Q: What does r²SCAN give for Y$_{4}$GeAs$_{2}$S in P2/m?
A: The interband part of Im ε(ω) at a photon energy of 3 eV is 8.7 and the interband part of Im ε(ω) at a photon energy of 5 eV is 8.5.

Task: estimate the r²SCAN result for ordered AgIn$_{0.5}$Al$_{0.5}$ in P4/mmm.
Answer: interband part of Im ε(ω) at a photon energy of 0.5 eV 55, interband part of Im ε(ω) at a photon energy of 0.75 eV 40, interband part of Im ε(ω) at a photon energy of 1 eV 20, interband part of Im ε(ω) at a photon energy of 1.25 eV 33, interband part of Im ε(ω) at a photon energy of 1.5 eV 26 and interband part of Im ε(ω) at a photon energy of 2 eV 15

Q: What does r²SCAN give for Ti2Rh2Sn in P4/mbm?
A: The interband part of Im ε(ω) at a photon energy of 0.5 eV is 82, the interband part of Im ε(ω) at a photon energy of 0.75 eV is 53, the interband part of Im ε(ω) at a photon energy of 1 eV is 50, the interband part of Im ε(ω) at a photon energy of 1.25 eV is 38, the interband part of Im ε(ω) at a photon energy of 1.5 eV is 32 and the interband part of Im ε(ω) at a photon energy of 2 eV is 33.

Task: estimate the r²SCAN+U result for Sr4CrTa3O12 in Im-3m.
Answer: interband part of Im ε(ω) at a photon energy of 3 eV 0.21 and interband part of Im ε(ω) at a photon energy of 5 eV 1.3

Task: estimate the r²SCAN result for BaNiSi2 in R-3m.
Answer: interband part of Im ε(ω) at a photon energy of 3 eV 9.6 and interband part of Im ε(ω) at a photon energy of 5 eV 9.1

Q: What does r²SCAN give for intermetallic Mg$_{2}$CuGa$_{3}$ in Pmm2?
A: The interband part of Im ε(ω) at a photon energy of 0.5 eV is 28, the interband part of Im ε(ω) at a photon energy of 0.75 eV is 35, the interband part of Im ε(ω) at a photon energy of 1 eV is 25, the interband part of Im ε(ω) at a photon energy of 1.25 eV is 13, the interband part of Im ε(ω) at a photon energy of 1.5 eV is 8.6 and the interband part of Im ε(ω) at a photon energy of 2 eV is 39.

Q: What does r²SCAN give for SrPd5Ge3 in Cmcm?
A: The interband part of Im ε(ω) at a photon energy of 0.5 eV is 66, the interband part of Im ε(ω) at a photon energy of 0.75 eV is 52, the interband part of Im ε(ω) at a photon energy of 1 eV is 36, the interband part of Im ε(ω) at a photon energy of 1.25 eV is 32, the interband part of Im ε(ω) at a photon energy of 1.5 eV is 26 and the interband part of Im ε(ω) at a photon energy of 2 eV is 16.

Task: estimate the r²SCAN result for intermetallic GdPt in Pnma.
Answer: interband part of Im ε(ω) at a photon energy of 0.5 eV 44, interband part of Im ε(ω) at a photon energy of 0.75 eV 35, interband part of Im ε(ω) at a photon energy of 1 eV 33, interband part of Im ε(ω) at a photon energy of 1.25 eV 26, interband part of Im ε(ω) at a photon energy of 1.5 eV 14 and interband part of Im ε(ω) at a photon energy of 2 eV 14

Task: estimate the r²SCAN result for intermetallic Sc$_{6}$Pd$_{5}$Cu in Immm.
Answer: interband part of Im ε(ω) at a photon energy of 0.5 eV 25, interband part of Im ε(ω) at a photon energy of 0.75 eV 11, interband part of Im ε(ω) at a photon energy of 1 eV 13, interband part of Im ε(ω) at a photon energy of 1.25 eV 12, interband part of Im ε(ω) at a photon energy of 1.5 eV 7.2 and interband part of Im ε(ω) at a photon energy of 2 eV 5.2

Q: What does r²SCAN give for BaAg2Zn in R-3m?
A: The interband part of Im ε(ω) at a photon energy of 3 eV is 4.0 and the interband part of Im ε(ω) at a photon energy of 5 eV is 3.6.

Task: estimate the r²SCAN result for intermetallic TiMoZn$_{4}$ in F$\bar{4}$3m.
Answer: interband part of Im ε(ω) at a photon energy of 3 eV 16 and interband part of Im ε(ω) at a photon energy of 5 eV 9.2

Task: estimate the r²SCAN result for Ca2LaAu3 in Cmmm.
Answer: interband part of Im ε(ω) at a photon energy of 3 eV 5.4 and interband part of Im ε(ω) at a photon energy of 5 eV 6.2

Q: What does r²SCAN give for intermetallic LaMg$_{6}$Ag in R$\bar{3}$m?
A: The interband part of Im ε(ω) at a photon energy of 3 eV is 9.4 and the interband part of Im ε(ω) at a photon energy of 5 eV is 1.8.

Task: estimate the r²SCAN result for skutterudite PrOs$_{4}$Sb$_{12}$.
Answer: interband part of Im ε(ω) at a photon energy of 3 eV 21 and interband part of Im ε(ω) at a photon energy of 5 eV 13

Task: estimate the r²SCAN result for vanadium aluminum germanide (V$_{2}$Al$_{5}$Ge$_{5}$) in Cmcm.
Answer: interband part of Im ε(ω) at a photon energy of 3 eV 25 and interband part of Im ε(ω) at a photon energy of 5 eV 13

Q: What does r²SCAN give for intermetallic NbAuGa in P2$_{1}$/m?
A: The interband part of Im ε(ω) at a photon energy of 3 eV is 18 and the interband part of Im ε(ω) at a photon energy of 5 eV is 10.

Q: What does r²SCAN give for calcium scandium hafnium phosphide (Ca$_{3}$ScHf$_{2}$P$_{6}$) in C2/m?
A: The interband part of Im ε(ω) at a photon energy of 3 eV is 5.3 and the interband part of Im ε(ω) at a photon energy of 5 eV is 9.3.

Task: estimate the r²SCAN result for intermetallic Ba$_{2}$Au$_{3}$Zn$_{4}$In in P$\bar{4}$m2.
Answer: interband part of Im ε(ω) at a photon energy of 0.5 eV 76, interband part of Im ε(ω) at a photon energy of 0.75 eV 45, interband part of Im ε(ω) at a photon energy of 1 eV 36, interband part of Im ε(ω) at a photon energy of 1.25 eV 32, interband part of Im ε(ω) at a photon energy of 1.5 eV 27 and interband part of Im ε(ω) at a photon energy of 2 eV 16

Task: estimate the r²SCAN result for intermetallic Y$_{2}$Pt$_{5}$Cu$_{2}$Au in P4/mbm.
Answer: interband part of Im ε(ω) at a photon energy of 3 eV 16 and interband part of Im ε(ω) at a photon energy of 5 eV 6.8

Q: What does r²SCAN give for intermetallic La$_{3}$Mg$_{2}$Ga in P$\bar{3}$m1?
A: The interband part of Im ε(ω) at a photon energy of 0.5 eV is 46, the interband part of Im ε(ω) at a photon energy of 0.75 eV is 25, the interband part of Im ε(ω) at a photon energy of 1 eV is 32, the interband part of Im ε(ω) at a photon energy of 1.25 eV is 34, the interband part of Im ε(ω) at a photon energy of 1.5 eV is 31 and the interband part of Im ε(ω) at a photon energy of 2 eV is 22.

Q: What does r²SCAN give for intermetallic Hf$_{3}$Fe$_{2}$Ru in P4/mmm?
A: The interband part of Im ε(ω) at a photon energy of 0.5 eV is 53, the interband part of Im ε(ω) at a photon energy of 0.75 eV is 35, the interband part of Im ε(ω) at a photon energy of 1 eV is 30, the interband part of Im ε(ω) at a photon energy of 1.25 eV is 28, the interband part of Im ε(ω) at a photon energy of 1.5 eV is 25 and the interband part of Im ε(ω) at a photon energy of 2 eV is 20.

Q: What does r²SCAN give for intermetallic Au$_{4}$InGa$_{2}$ in R$\bar{3}$m?
A: The interband part of Im ε(ω) at a photon energy of 3 eV is 4.4 and the interband part of Im ε(ω) at a photon energy of 5 eV is 3.8.

Q: What does r²SCAN give for LaPdPt4 in P-6m2?
A: The interband part of Im ε(ω) at a photon energy of 3 eV is 14 and the interband part of Im ε(ω) at a photon energy of 5 eV is 7.8.

Q: What does r²SCAN give for intermetallic Ni$_{5}$Pt in P4/mmm?
A: The interband part of Im ε(ω) at a photon energy of 3 eV is 10 and the interband part of Im ε(ω) at a photon energy of 5 eV is 5.0.